First-principles data

compound; symmetry; case; functional; remark; result
Cr2RhN; P-6m2; neutral Rh vacancy, 36-atom cell; HSE06; -; mean density of states in a window of roughly ±0.4 eV centred on EF 0.642 states/eV per atom
(001) tetragonal PuTe2 surface; P4/nmm, tetragonal; t_film = 8.7 Å; PBEsol; -; "mean distance to the closest neighbouring atom 3.164 Å; slab thickness between the outermost nuclei 6.437 Å; shortest nearest-neighbor distance 3.086 Å"
(001) monoclinic YNiAu surface; P21/c, monoclinic; t_film = 10.3 Å; r2SCAN+rVV10; -; work function φ 3.89 eV
Au2GaTe3; Cc; -; PBEsol; -; cell volume per atom 29.4 A^3/atom
monoclinic V3Sn5Ge; C2, monoclinic; -; BLYP; doubtful: it includes the strain energy of another functional's geometry; mixing enthalpy with respect to P6222 VGe2 and P6222 VSn2 20.64 meV per atom
V2Sn; I4/mmm; (100) surface, 6.5 Å film; LDA; doubtful: it includes the strain energy of another functional's geometry; specific surface energy 2.25 J m-2
tetragonal Sc2Cu2In; P4/mbm, tetragonal; -; HSE06; -; mean density of states in a window of roughly ±0.2 eV centred on EF 0.597 states/eV per atom
triclinic Sn2SiGe3Se12; P1, triclinic; -; HSE06; -; "mass density 4.498 g/cm3; mean distance to the closest neighbouring atom 2.356 Å; cell length a 6.290 Å; b-axis length 9.644 Å; length of lattice vector c 9.660 Å; average distance from Ge to its 4 nearest neighbors 2.368 Å"
Zr3NbSe8; R-3m; -; rev-vdW-DF2; -; mean density of states in a window of roughly ±0.4 eV centred on EF 0.350 states/eV per atom
tetragonal WMoPt2; P4/mmm, tetragonal; neutral Mo vacancy, 32-atom supercell, referenced to the pure elements; MACE-MPA-0 (machine-learned potential); -; formation energy E_f 1.62 eV
(10-11) rhombohedral RuPt surface; R-3m, rhombohedral; t_film = 9.3 Å; r2SCAN+SOC; doubtful: it includes the strain energy of another functional's geometry; specific surface energy 2.37 J m-2
orthorhombic AgAuCu12Ga2; Imm2, orthorhombic; -; PET-MAD-S 1.6 (machine-learned potential); -; "vt (polycrystal) 2.147 km s⁻¹; Debye characteristic temperature from elastic data 308.2 K"